| Compound | Case | Functional | Remark | Result |
|---|---|---|---|---|
| the aqueous cleavage of the Si-O bond of Si(NH2)2(OH)-OSiH3 (a cluster model of silicon oxynitride) by water (helped by H3PO4) | 3 further explicit waters, etchant at 1 mol/L, associative path | ωB97M-V/C-PCM//B3LYP-D4 | this method missed its lab check; the change with temperature is unreliable; probably overstates the barrier, as another protonated group would leave first | log10 k (Eyring, per bond, k in s⁻¹, 80 °C, 1 M etchant) 3.7; log10 k (Eyring, per bond, k in s⁻¹, 160 °C, 1 M etchant) 5.3 |
| amorphous In-Ga-Zn oxide (In:Ga:Zn = 1:1:2) | O atom (bonded to 1 In and 2 Zn; 3.09 Å from the defect) at an O vacancy holding one H (charge -1; as H on metal; the missing O was bonded to 1 In, 1 Ga and 2 Zn; nearest metals In at 2.0 Å, Zn at 2.0 Å, Zn at 2.1 Å, Ga at 2.2 Å and Zn at 3.4 Å) | LAK on r2SCAN geometries | such values missed their lab check; a learned potential made the glass; metals trap two of the electrons, and in HSE06 such forms are almost never as stable as charge +1 | oxygen-17 quadrupolar coupling C_Q 3.31 MHz |
| 2 × 1 H-covered (001) surface of cubic 3C-SiC | reaction NH2(g) + H* → NH3(g) (abstraction by a radical) at a surface Si atom, surface cell area 1.52 nm² | r2SCAN+rVV10 | not checked against measurements; an electron probably moves on adsorption; other bonds change too; the surface has already gained unpaired spins | energy of adsorption before reaction, with negative values for bound states -1.88 eV |
| hydroxylated rutile SnO2(110), with 4.7 terminal OH and 4.7 bridging OH per nm² | C atom (in C2H6GaO; bonded to 3 H and C) of the adsorbed product of the step O-GaEt2* + H2O → O-GaEt(OH)* + C2H6 (earlier: GaEt3 binds at O-H and loses Et as C2H6), coverage 0.78 per nm² | HSE06 ΔSCF on r2SCAN+rVV10 geometries | its lab check passed, but had no case like this; the product may have lower forms | C 1s BE (vs. E$_{vac}$ of the adsorbate-free surface, one-point calibration to experiment) 289.82 eV |
| amorphous indium gallium zinc oxide with an atomic ratio of In:Ga:Zn = 1:2:1 | O atom (bonded to 2 Ga and 1 Zn; 3.23 Å from the defect) at an O vacancy (charge +2; the missing O was bonded to 2 Ga and 1 Zn; nearest metals Ga at 2.5 Å, Zn at 2.7 Å, Ga at 2.7 Å, Ga at 2.9 Å and Ga at 3.1 Å) | r2SCAN meta-GGA | such values missed their lab check; a learned potential made the glass | oxygen-17 quadrupolar coupling C_Q 5.50 MHz; η$_{Q}$ 0.65 |
| H-covered Si(001)-2×1, strained by −1.5% in its plane | reaction H* + H* → H2(g) (recombinative desorption; both atoms leave one Si atom) with both atoms from the first of two neighbouring top atoms that aren't dimerised (SiH-H and SiH-H), surface cell area 2.29 nm² | ωB97M-V//r2SCAN+rVV10 with a CCSD(T) cluster correction | not checked against measurements; includes a rearrangement after desorption | desorption energy E$_{des}$ (gaseous product) -0.26 eV |
| a-InZnO (In:Zn = 2:1) | O atom (bonded to 4 In; 2.28 Å from the defect) at an O vacancy (charge +2; the missing O was bonded to 4 In; nearest metals In at 2.1 Å, In at 2.3 Å, In at 2.5 Å, In at 2.6 Å and In at 3.3 Å) | r2SCAN meta-GGA | not checked against measurements; a learned potential made the glass; without the cell's charged background, about 0.2 eV higher per unit of positive charge; with the core hole its sign may differ | initial-state ΔBE(O 1s) vs. the O mean in the defect-free film 0.62 eV; initial-state O 1s core-level binding energy shift relative to the same atom in the defect-free structure 0.64 eV |
| beta-gallium oxide | vacancy–beryllium complex (Va$_\text{O}$–Be$_\text{Ga}$), Ga site: 6-fold O coordination, mean distance 2.00 Å, O site: 3-fold Ga coordination, mean distance 1.87 Å, net moment 1 μB (q = 0) and 0 μB (q = -1), metastable geometry for q = 0 | r2SCAN meta-GGA | one charge is never the lowest (negative U); the host also self-traps holes; such barriers missed their lab check, and real ones can be far lower | Marcus barrier for hole capture in charge state -1 0.02 eV |